{"formula": "YCu₇O₁₂", "sg": "Im-3", "case": "neutral Cu-site vacancy (6-fold site), 40-atom simulation cell, with respect to the elemental phases", "xc": "LDA", "remark": "doubtful: it includes the strain energy of another functional's geometry", "defect formation energy [eV]": 4.05}
{"formula": "RuIr₃", "sg": "Pm-3m", "case": "(111) facet, 6.6 Å slab", "xc": "r2SCAN+SOC", "computed band gap [eV]": 0.00}
{"formula": "BaNi₂Si", "sg": "P6₃/mmc", "case": "(11-20) facet, 10.0 Å slab", "xc": "OFR2", "computed band gap [eV]": 0.00}
{"formula": "Zr6VSb2", "sg": "P31m", "case": "neutral Zr vacancy (11-fold site), 27-atom cell", "xc": "r2SCAN", "mean outward shift of the defect site's first shell of neighbours [Å]": -0.033, "largest shift of a host atom [Å]": 0.299}
{"formula": "Hf₃Zr₂Nb₂N₇", "sg": "R3m", "xc": "SevenNet-l3i5 (machine-learned potential)", "shear modulus (Hill average) [GPa]": 109.8, "Young's modulus (Hill average) [GPa]": 289.9, "elastic constant C11 [GPa]": 431.0, "elastic constant C12 [GPa]": 200.2, "elastic constant C13 [GPa]": 209.2, "elastic constant C33 [GPa]": 339.6}
{"formula": "ScAg₂CoF₇", "sg": "Imma", "case": "substitutional Ti on the Sc site, substitution level 1/4", "xc": "r2SCAN+rVV10", "remark": "not the ground state", "net spin moment of the cell [μB]": 13, "largest spin moment on one atom [μB]": 2.683}
{"formula": "Mg₃PtPd", "sg": "Cmcm", "xc": "r2SCAN+SOC", "remark": "doubtful: it includes the strain energy of another functional's geometry", "energy of formation [eV per atom]": -0.67}
{"formula": "shortite Na₂Ca₂C₃O₉", "case": "substitutional B on the C site (site 1 of 2), substitution level 1/6", "xc": "PBEsol", "substitution energy [eV]": -0.22}
{"formula": "CaMg₂La", "sg": "Fm-3m", "case": "neutral Mg on the Ca site, 32-atom simulation cell, with respect to the elemental phases", "xc": "PBEsol", "defect formation energy [eV]": 0.14}
{"formula": "Sc₂Hf₃N₄", "sg": "P-3m1", "case": "(10-10) facet, 11.0 Å slab", "xc": "WC", "density of states within about 0.2 eV of the Fermi level [states/eV per atom]": 0.500}
{"formula": "MnNiSn", "sg": "P6₃/mmc", "xc": "PBEsol", "volume [Å³ per atom]": 14.3}
{"formula": "InBiS₂", "sg": "P2₁/m", "xc": "PBEsol", "energy of formation [eV per atom]": -0.45}
{"formula": "InGaAsSb", "sg": "P222₁", "case": "(110) facet, 4.3 Å slab", "xc": "PBEsol+D3(BJ)", "remark": "doubtful: it includes the strain energy of another functional's geometry", "surface energy [J/m²]": 0.66}
{"formula": "YBiCl6", "sg": "C2", "case": "Se substituting for Cl (site 2 of 3), 1 in 24", "xc": "HSE06+D3(BJ)", "computed widest gap near the Fermi level [eV]": 2.564, "computed gap between filled and empty levels [eV]": 1.934, "net spin moment of the cell [μB]": 1, "largest spin moment on one atom [μB]": 0.555}
{"formula": "CaAl₄", "sg": "I4/mmm", "case": "(100) facet, 4.3 Å slab", "xc": "HSE06", "remark": "doubtful", "density of states within about 0.2 eV of the Fermi level [states/eV per atom]": 0.416}
{"formula": "K2NaFeF6", "sg": "Fm-3m", "xc": "PBEsol+SOC", "largest spin moment on one atom [μB]": 4.141, "largest orbital moment on one atom, in size [μB]": 0.014}